Calculated properties

| crystal | space group | system | method | remark | result |
|---|---|---|---|---|---|
| the gas-phase ion-pair formation e⁻ + iPrNH2 → CH3CHNH2⁺ + CH3⁻ + e⁻ | - | parent molecule: isopropylamine | r2SCAN-D4//ωB97X-D3(BJ) | not checked against measurements | Eth (thermochemical, 0 K) 9.03 eV |
| α-quartz SiO₂ | - | technetium at the silicon position (Tc_Si), lowest-energy configuration for each charge state | DD-r2SCAN | the supercell may bias an open shell's anisotropy; not checked against measurements | strain derivative of the defect formation energy, dE_f/dε, for biaxial tension in the (001) plane, q = +1, EF at the VBM -2 meV/%; strain sensitivity of the defect formation energy under [100] uniaxial tensile stress, signed minimum over orientations (q = +1, Fermi level at VBM) -9 meV/%; maximum strain derivative of the defect formation energy over orientations, uniaxial tension along [100], charge state +1, Fermi level at the VBM 15 meV/% |
| Y,Nb-codoped polar orthorhombic HfO₂ (Pca2₁) with 12.5% Y and 12.5% Nb on the cation sites | - | zero pressure, single Hf₂₄Y₄Nb₄O₆₄ SQS realization, uniform (no nucleation or domain walls) switching through the tetragonal phase | HSE06 on r2SCAN+rVV10 geometries | not checked against measurements | barrier height for polarization switching 43.6 meV per formula unit |
| Ru(0001) with no preadsorbed species | - | band of the in-plane vibration of H bonded to three Ru (2 modes per cell) at the reacting site before the step Br* + H* → HBr (earlier: HBr dissociates at a bond to H), 1.0 nm² surface cell | rev-vdW-DF2 | not checked against measurements | infrared intensity per cell for polarization perpendicular to the surface 0.0 km/mol |
| M-phase (P21/c) Hf₀.₅Zr₀.₅O₂ (1̄11) film with 6 layers of metal ions and vacuum on both sides | - | Hf and Zr in alternate planes, bare, doped with 1 Ti for Hf per 44 Å² cell, dopants in the outermost cation layer | r2SCAN on r2SCAN+rVV10 geometries | the same calculation in r2SCAN+rVV10 missed its lab check | energy change on moving Ti from the slab centre to this site (negative if favourable) -0.262 eV per Ti |
| gaseous OsI3 | - | name: osmium triiodide | binary-encounter-Bethe (BEB) theory on Hartree-Fock orbitals with an ωB97M-V threshold | not checked against measurements; Hartree-Fock's electronic state may differ from DFT's | total cross section for ionization by electron impact at 70 eV 19.4 Å²; total cross section for ionization by electron impact at 100 eV 18.0 Å²; total cross section for ionization by electron impact at 200 eV 13.4 Å²; total cross section for ionization by electron impact at 500 eV 7.51 Å²; total cross section for ionization by electron impact at 1000 eV 4.47 Å² |
| non-crystalline In–Ga–Zn oxide with [In]:[Ga]:[Zn] = 4:1:1 | - | H atom (neighbours In at 1.86 Å (which has 5 O), In at 2.16 Å (6 O), In at 2.45 Å (6 O); nearest O at 2.40 and 2.44 Å) at interstitial H (charge -1; as H on metal; nearest metals In at 1.9 Å, In at 2.2 Å, In at 2.5 Å, In at 2.6 Å and Zn at 3.2 Å) | r2SCAN | such values missed their lab check, which had only other elements; a learned potential made the glass; usually not the lowest form at this charge; includes a lasting rearrangement of the glass | ²H quadrupole coupling C_Q (eQV_zz/h) 0.037 MHz; asymmetry parameter of the nuclear quadrupole interaction 0.48 |
| amorphous In-Ga mixed oxide with a molar In-to-Ga ratio of 2:1 | - | O atom (bonded to 3 In; 2.61 Å from the defect) at an O vacancy holding two H (charge 0; as two H on metals; the missing O was bonded to 3 In and 1 Ga; nearest metals Ga at 1.9 Å, In at 2.2 Å, In at 2.3 Å, In at 2.5 Å and In at 3.4 Å) | r2SCAN | such values missed their lab check; a learned potential made the glass | electric quadrupole coupling constant C_Q of the O-17 nucleus 4.80 MHz; asymmetry parameter of the nuclear quadrupole interaction 0.32 |
| cubic CoSi | P2₁3 | unsupported (100) film with a thickness of 0.66 nm, made, 12 atomic layers thick, Co/Si termination on both sides, each cut 0.87 Å above the adjacent Co/Si layer, ordered F adsorption on the top side at a coverage of 5.2 atoms/nm² | PBEsol on rescaled r2SCAN geometries | this method missed its lab check on elements' work functions | average work function of the top and bottom surfaces 5.32 eV |
| an extra Rh atom in amorphous HfSiO4 | - | Fermi level at mid-gap | DD-PBE0 on r2SCAN geometries | not checked against measurements; a learned potential made the glass | most stable charge state 1 e |
| gas-phase reaction GaCl2(SH) → GaCl2 + SH | - | - | CCSD(T)//PBE0-D3(BJ) | not checked against measurements | bond-breaking enthalpy at 298 K 339.2 kJ mol⁻¹ |
| zirconium-doped HfO₂, orthorhombic, space group Pbcn (No. 60), 25% cation-site doping | - | no applied stress, one SQS realization with cell contents Hf₂₄Zr₈O₆₄ | r2SCAN | not checked against measurements | relative energy with respect to the ferroelectric Pca2_1 phase 33.8 meV per formula unit |
| Cl on S's site in free-standing monolayer MoS2 (2H) under 4% biaxial tension | - | - | rev-vdW-DF2 | depends on the cell's size; a carrier spreads over the cell; not checked against measurements | formation energy of the neutral defect, referenced to Cl₂ gas and α-S 0.77 eV |
| O-site N dopant in amorphous InGaZnO (In/Ga/Zn = 3/1/1) | - | average over sites | HSE06 (relaxed in HSE06) | a learned potential made the glass; not checked against measurements, and a related check on crystals missed | effective U of the defect -0.08 eV |
| 3C-SiC | F-43m | Zr on C's site | HSE06 | less sure for a partly filled d or f shell | (3+/2+) level relative to the valence band maximum 0.45 eV; (3+/2+) level's depth below the conduction band minimum 1.78 eV |
| In adatom on free-standing 1H-MoTe₂ monolayer with a Mo monovacancy | - | at the site with the largest binding energy | r2SCAN+rVV10 | - | distance from the sheet's mid-plane 0.00 Å; net atomic charge of In from Bader analysis 0.87 e; Hirshfeld-partitioned spin magnetization on In 0.04 μB; total spin moment of the cell 3 μB; shortest In-Te distance 2.90 Å |
| amorphous In-Ga-Zn oxide (In:Ga:Zn = 2:1:1) | - | O atom (of a hydroxyl; neighbours Ga at 2.12 Å (which has 6 O), In at 2.18 Å (6 O), In at 2.33 Å (6 O); H at 0.978 Å; 0.98 Å from the defect) at interstitial H (charge +1; as a hydroxyl; nearest metals In at 2.6 Å, In at 2.8 Å, Ga at 2.8 Å, In at 2.9 Å and Ga at 3.1 Å) | LAK ΔSCF on r2SCAN geometries | a learned potential made the glass; without the cell's charged background, about 0.2 eV higher per unit of positive charge | O 1s core-level binding energy shift relative to the O average in the defect-free film 2.22 eV |
| addition MoO₂Br₂(g) + HCl(g) → MoO(OH)Br₂Cl(g) | - | - | ωB97X-D3(BJ) | - | Hirshfeld charge q_Mo in reactant 1 0.83 e; r(H-Cl) for the reacting bond of reactant 2 1.28 Å; Mayer bond order of the reacting H-Cl bond in the second reactant 0.99 |
| elementary step cyclo[CCH(O)CH₂CH₂CCHCH₂CH₂]* + O* -> cyclo[CCH(O)CH₂CH₂CCHCH₂CH]* + OH* on the Rh(111) surface | - | - | rev-vdW-DF2 | not checked against measurements | reaction energy E_rxn, non-interacting separate adsorbates -0.12 eV |
| cubic BAs | F-43m | Co on B's site, in its lowest form at each charge | HSE06 | not checked against measurements | one third of the trace of the isotropic elastic dipole tensor, Tr(P)/3, in the -1 charge state with the Fermi energy at the valence-band edge (positive if the defect expands the lattice) 11.8 eV |
| SiCl₂ on clean NiSi(010) (Pnma setting, b the shortest axis) | - | coverage 0.89 per nm², reacted: split into SiCl (on Ni and Si) and Cl (on Si), 1 Si-Cl bond opened | vdW-DF2 | not checked against measurements; the thin slab distorts; the surface is metastable, as it has a lower form; other products may be lower | reactive chemisorption energy, gas-phase reference (negative = exothermic) -2.04 eV |
| amorphous In-Ga mixed oxide with a molar In-to-Ga ratio of 1:1 | - | O atom (bonded to 3 In and 1 Ga; 2.65 Å from the defect) at interstitial H (charge +1; as a hydroxyl; nearest metals In at 2.7 Å, In at 2.7 Å, Ga at 2.8 Å, In at 2.8 Å and In at 2.9 Å) | LAK on r2SCAN geometries | such values missed their lab check; a learned potential made the glass; includes a lasting rearrangement of the glass | electric quadrupole coupling constant C_Q of the O-17 nucleus -1.99 MHz |
| gas-phase cleavage of the parent ion SbO₂Cl⁺ into the fragment ion SbO₂⁺ and atomic Cl | - | - | ωB97M-V//ωB97X-D3(BJ) | not checked against measurements; unsure, as CCSD(T) disagrees; a ground state's spin is unsure | dissociation energy at 0 K 1.57 eV |
| bare (0001)-oriented cobalt surface | - | ordered monolayer of the thiol C8H18S (R-SH → RS* + ½ H2, R = octyl) | r2SCAN+rVV10 on rev-vdW-DF2 geometries | this kind of calculation missed its lab check | packing density with the lowest energy per molecule among 3.81, 4.76 and 5.44 5.44 molecules/nm² |
| cleavage of the Si–Ge bond by aqueous F⁻ in the SiH₂(OH)-Ge(GeH₃)₃ cluster model of SiGe | - | with 3 extra explicit water molecules and 1 M etchant, via an associative route | LC-ωPBE-D3(BJ)/SMD//B3LYP-D4 | this method missed its lab check; the change with temperature is unreliable; ωB97M-V's barriers for Ge and SiGe are far above those from measured etch rates | lg(k/s⁻¹) per bond from Eyring theory at 80 °C and c(etchant) = 1 mol/L 2.7 |
| bare TiN(100) versus amorphous SiO₂ with 4.1 OH per nm² | - | initial uptake of bis(ethylbenzene)molybdenum after the inhibitor trimethoxy(propyl)silane (100 Pa; a layer with a one-molecule gap in each cell wherever it stays), 10 Pa precursor partial pressure | transition-state theory on rev-vdW-DF2//r2SCAN+rVV10 (no better than guessing on published processes) | this method missed its lab check on sticking probabilities; first steps on ideal surfaces, not a film's selectivity; one patch of a glass that a learned potential made; the limits are for a further step that takes 1 s or no time; the slab has a lower form; this approach missed its lab check on selectivity; uptake on SiO2 is rough; uptake on TiN(100) may be too high | lower bound of log10 of the TiN(100)-to-SiO₂ uptake-rate ratio at 150 °C -0.6; lower bound of log10 of the TiN(100)-to-SiO₂ uptake-rate ratio at 250 °C -0.5; lower bound of log10 of the TiN(100)-to-SiO₂ uptake-rate ratio at 350 °C -0.4; upper limit of the base-10 logarithm of the uptake rate on TiN(100) relative to SiO₂ at 150 °C 1.8; upper limit of the base-10 logarithm of the uptake rate on TiN(100) relative to SiO₂ at 250 °C 4.1; upper limit of the base-10 logarithm of the uptake rate on TiN(100) relative to SiO₂ at 350 °C 5.7 |
| InGaZnO₄ (amorphous) | - | O atom (bonded to 2 In and 1 Ga; to 3 In and 1 Ga without the defect; 2.80 Å from the defect) at interstitial H (charge -1; as H on metal; nearest metals In at 1.7 Å, Ga at 1.9 Å, Ga at 2.9 Å, In at 3.4 Å and In at 3.5 Å) | LAK on r2SCAN geometries | such values missed their lab check; a learned potential made the glass; usually not the lowest form at this charge | electric quadrupole coupling constant C_Q of the O-17 nucleus 4.25 MHz |
| bcc W(110)/C/bcc W(110) junction with 12.3 C atoms per nm² | - | stacking from bottom to top, close-packed rows parallel | r2SCAN | an idealized interface | average net charge of the interlayer's carbon atoms from Bader partitioning -1.47 e; minimum C-W distance 2.12 Å |
| isolated slab with 6 metal-atom layers built from bulk P42/nmc ZrO₂ in the (101) orientation | - | indexed on a 3.6 × 3.6 × 5.2 Å cell, bare, doped with 1 Al for Zr and 1 interstitial H per 45 Å² cell, dopants in the outermost cation layer | one-shot HSE06 on r2SCAN+rVV10 orbitals and geometries | not checked against measurements | energy to incorporate Al from α-Al₂O₃ and H₂O while expelling monoclinic ZrO₂ -0.305 eV per Al |
| the bcc W(110) / fcc Ir(111) junction | - | listed from the bottom up, matched at 14:15 surface cells, strained by up to 1.4%, each crystal's close-packed rows turned from the last one's by 11° | PBEsol + Landauer transport | the same calculation in r2SCAN missed its lab check; an idealized interface | RA 1.30 fΩ m²; electron reflection coefficient R (mean), bottom W side incidence 47.1 %; average reflection probability R for electrons incident from the upper Ir side 75.2 %; Landauer conductance divided by cross-sectional area 0.4704 ×10¹⁵ S/m² |
| one As-for-Si substitution 2.5 Å deep in tetragonal WSi₂(112) with Si termination | - | - | RPBE on rescaled rev-vdW-DF2 geometries | the same calculation in rev-vdW-DF2 missed its lab check on pure metals | substitution energy of As for Si (As referenced to gas-phase AsH₃ minus 3/2 H₂, Si to solid Si) 0.55 eV; impurity segregation energy, E(this site) − E(same site type 4.4 Å deep) 0.10 eV |
| reaction RuCl₂(OH)(g) + e⁻ → RuCl₂(g) + OH⁺(g) + 2e⁻ | - | - | CCSD(T)//ωB97X-D3(BJ) | not checked against measurements; a ground state's spin is unsure | Eth (thermochemical, 0 K) 15.38 eV |